[PBE] As₂CdSi (#156), under 2 GPa pressure: density of states N(E) averaged over approximately EF ± 0.2 eV = 0.355 states/eV per atom, Fermi velocity averaged over the Fermi surface = 4.243 10⁵ m/s
[LDA] PbS (lead sulfide) (#194), wurtzite starting geometry (remark: doubtful: it includes the strain energy of another functional's geometry): relative energy (rocksalt phase = 0) = 144.4 meV/atom
[HSE06@PBE] As₂Ga₃P (#156), -3% axial strain in the [11̄00] direction: calculated minimum direct band gap = 1.425 eV
[PBEsol] Co₇Ge₇PtSi (#8), -3% (010) biaxial strain, out-of-plane dimension fixed: E_strained − E_unstrained = 33.31 meV/atom, ⟨σ∥⟩ (tension positive) = -14.66 GPa